Within SevenNet-0 (machine-learned potential), BaAg2SiS4 [I222, No. 23] is found to have a bulk modulus B_0 of 35 GPa.
Within MACE-MPA-0 (machine-learned potential), strontium gallate (SrGa2O4) [C2, No. 5] is found to have a bulk modulus B_0 of 60 GPa.
Within rVV10, LaGaO2S [P4mm, No. 99] is found to have a bulk modulus B_0 of 92 GPa.
Within DFT (PBEsol), calcium hexafluoroplumbate (CaPbF6) [R-3, No. 148] (remark: doubtful: it relaxed to a cell whose proportions differ from the given one's by over 8%) is found to have a bulk modulus B_0 of 7 GPa.